First-principles data

| formula | system | theory | remark | result |
|---|---|---|---|---|
| OH-terminated amorphous SiO₂ (4.1 OH nm⁻²) | reaction O-H* + PH3 → O-PH2* + H2, 1.45 nm² of surface per supercell | r²SCAN+rVV10 | one patch of a glass that a learned potential made; the slab has a lower form | d(P–O) of the new bond in the product 1.64 Å |
| InGaZnO₄ quenched into the amorphous state at 270 K ps⁻¹ | O atom (bonded to 2 In and 1 Zn at 1.91 to 2.07 Å), defect-free, melt-quenched sample 2 | r²SCAN with semicore states | such values missed their lab check; a learned potential made the glass | NQCC C_Q for ¹⁷O 4.60 MHz |